Simulation summary

Q: What does PBE0 give for Pb8Ge7VF48 (space group P-1)?
A: The cell volume per atom is 16 Å³/atom.

Q: What does r2SCAN meta-GGA give for double perovskite Ba2MgMoO6?
A: The cell volume per atom is 13 Å³/atom.

Task: estimate the r2SCAN meta-GGA result for ZnSe2 (space group P-421m).
Answer: cell volume per atom 26 Å³/atom

Task: estimate the r²SCAN+rVV10 result for Cu3SiTe4 (space group I-42m).
Answer: cell volume per atom 25 Å³/atom

Task: estimate the r2SCAN meta-GGA result for CoAl6Sn2 (space group P-62m).
Answer: cell volume per atom 18 Å³/atom

Task: estimate the r²SCAN+D4 result for Bi7GaGe8Te20 (space group P3m1).
Answer: cell volume per atom 31 Å³/atom

Task: estimate the r2SCAN meta-GGA result for NiRuCuSi (space group F-43m).
Answer: cell volume per atom 12 Å³/atom

Q: What does r2SCAN meta-GGA give for Sc4Bi3Se (space group Cmmm)?
A: The cell volume per atom is 25 Å³/atom.

Q: What does r2SCAN meta-GGA give for Ga4As2O9 (space group Pbam)?
A: The cell volume per atom is 12 Å³/atom.

Task: estimate the r²SCAN+rVV10 result for InTe2 (space group C2/m).
Answer: cell volume per atom 33 Å³/atom

Q: What does r2SCAN meta-GGA give for NiPtGa (space group C2/m)?
A: The cell volume per atom is 13 Å³/atom.

Q: What does r2SCAN meta-GGA give for Ba4Ga3Si (space group Pmm2)?
A: The cell volume per atom is 35 Å³/atom.